DFT results

a rhombohedral Ir₃Co₄(11-20) slab (space group R-3m, rhombohedral) (t_film = 6.6 Å) was studied in r2SCAN+rVV10, where its surface energy per unit area equals 2.96 J m⁻².